Calculated properties

r²SCAN+U, with a core hole and no reference run on CsTaW₆SbO₂₄(NO₂) [R3, no. 146], element: O finished: mean O 1s binding energy with a core hole in r2SCAN+U = 528.47 eV